Simulation summary

| compound | space group | system | theory | remark | result |
|---|---|---|---|---|---|
| Ta3Nb8 | C2/m | - | r2SCAN+SOC | - | density of states within about 0.4 eV of the Fermi energy 1.356 states/eV per atom |
| LaScRhSi2 (lanthanum scandium rhodium silicide) | No. 119 | (100) surface plane, 6.2 Å thick film | DFT (PBEsol) | - | specific surface energy 1.70 J/m2 |
| TaW2SnS8 (tantalum tungsten tin sulfide) | - | neutral sulfur-site vacancy (next to 1 Ta and 2 W) in a sheet, supercell of 36 atoms | hybrid DFT (HSE06) | - | density of states within about 0.4 eV of the Fermi energy 0.255 states/eV per atom |
| InAl3N2As2 | No. 156 | - | DFT (r2SCAN) | doubtful: it includes the strain energy of another functional's geometry | E_form -0.45 eV atom⁻¹ |
| Ni3Cu3Al2 | R3m | - | DFT (r2SCAN) | - | lattice constant a 4.018 Å; unit-cell edge length c 19.73 Å |
| Ca-La-Ni compound CaLa2Ni2 | No. 65 | (100) surface plane, 4.1 Å thick film | HISS | - | calculated band gap 0.00 eV |
| wolframite-type GaTaO4 | No. 13 | substitutional aluminum on the tantalum site, substitution level 1/4 | r2SCAN-L | doubtful: it includes the strain energy of another functional's geometry | substitutional energy 4.76 eV |
| Fe-Ni-Al compound Fe4NiAl5 | No. 123 | - | MACE-MPA-0 (machine-learned potential) | without LO-TO splitting | top zone-centre optical mode 316 1/cm |
| Na2LiNb3Rh3In3 | No. 44 | - | r2SCAN+SOC | - | atomic volume 16.6 Å^3/atom |
| NbRhPtZn | I-4m2 | neutral Rh-on-Zn antisite, 32-atom cell, from the pure elements | PET-OMat-S (machine-learned potential) | - | ΔEf -0.31 eV |
| MgBe2N2 (magnesium beryllium nitride) | No. 164 | - | HISS | - | calculated band gap 6.22 eV |
| Sc3BC3 (110) | No. 123 | 4.7 Å thick film | r2SCAN+rVV10 | - | specific surface energy 1.43 J/m2 |
| Hf5TaC2 (hafnium tantalum carbide) | No. 156 | - | DFT (PBEsol) | - | K0 151 GPa |
| Co2FeSi (cobalt iron silicide) | No. 225 | substitutional magnesium on the iron site, substitution level 1/8 | DFT (PBEsol) | - | density of states within about 0.4 eV of the Fermi energy 0.990 states/eV per atom; near-EF spin polarization -61.68 %; net spin magnetic moment per cell 38.54 μ_B; maximum site-projected spin moment 2.730 μ_B |
| TiNi9Sb2 (titanium nickel antimonide) | No. 123 | neutral titanium antisite on the nickel site (site 4 of 4), supercell of 48 atoms | hybrid DFT (HSE06) | - | density of states within about 0.4 eV of the Fermi energy 0.447 states/eV per atom |
| ZnAl2SeTe3 | No. 1 | - | r2SCAN+D4 | - | total (electronic + ionic) dielectric constant 9.4 |
| Ca2Ag2Al3Ga3 | C2 | - | DFT (PBEsol) | - | atomic volume 19.7 Å^3/atom |
| Zr2TiVC4 | R3m | (11-20) surface, 7.9 Å film | PET-MAD-S 1.6 (machine-learned potential) | - | specific surface energy 3.28 J/m2 |
| NbCl3Br | C2/m | - | rev-vdW-DF2 | - | atomic volume 25.4 Å^3/atom |
| ordered CdS0.75Te0.25 | No. 6 | substitutional indium on the cadmium site (site 2 of 4), substitution level 1/16 | PET-OMat-S (machine-learned potential) | - | substitutional energy 0.55 eV |
| Pb | I41/amd | - | DFT (r2SCAN) | - | density of states within about 0.4 eV of the Fermi energy 0.548 states/eV per atom |
| Sc3Ga3Al2N8 (scandium gallium aluminum nitride) | No. 35 | neutral gallium-site vacancy (site 2 of 2), 32-atom supercell, elemental reference states | SOGGA | doubtful: it includes the strain energy of another functional's geometry | ΔEf 7.48 eV |
| KRhTe2 (potassium rhodium telluride) | No. 164 | - | r2SCAN+D3(BJ) | - | direction-averaged hole mass mh (harmonic mean) 0.649 m0 |
| NaNiAsO4 | No. 2 | - | hybrid DFT (HSE06) | - | lattice constant a 4.966 Å; unit-cell edge length c 26.44 Å |